Calculated properties

| compound | symmetry | case | functional | result |
|---|---|---|---|---|
| Zr₃CaSrO₈ | #8 | - | DFT (PBEsol) | lowest ω_opt(Γ) (< 0 if imaginary) 105.1 cm-1; average ε∞ 4.005; isotropically averaged refractive index n(λ → ∞) 2.001 |
| VNb₂TaN₄ | #25 | +3% equibiaxial strain in (001) | DFT (PBEsol) | lowest ω_opt(Γ) (< 0 if imaginary) 168.8 cm-1 |
| Ag2CdSTe | P3m1 | - | BEEF-vdW | lowest ω_opt(Γ) (< 0 if imaginary) 32.54 cm-1 |
| VRhCo₄S₈ | #160 | - | PET-OMat-S (machine-learned potential) | lowest ω_opt(Γ) (< 0 if imaginary) 130.0 cm-1 |
| phenacite-type Zn₂GeO₄ | - | ε_[0001] = -2%, uniaxial | HSE06 hybrid DFT | lowest ω_opt(Γ) (< 0 if imaginary) 68.17 cm-1 |
| LuNaTe₂ | #194 | - | DFT (PBEsol) | lowest ω_opt(Γ) (< 0 if imaginary) 17.84 cm-1; average ε∞ 7.831; isotropically averaged refractive index n(λ → ∞) 2.798 |
| Cr2Ni2C | R-3m | - | MACE-MPA-0 (machine-learned potential) | lowest ω_opt(Γ) (< 0 if imaginary) 74.67 cm-1 |
| TaNb₂SiGe₅ | #5 | - | PET-MAD-S 1.6 (machine-learned potential) | lowest ω_opt(Γ) (< 0 if imaginary) 118.9 cm-1 |